Computed values

compound  space group  theory  remark  highest phonon wavenumber at q = 0 (without LO–TO splitting) [1/cm]
hexagonal La2Rh3Zn intermetallic  P6_3/mmc, hexagonal  PBEsol  without LO-TO splitting  244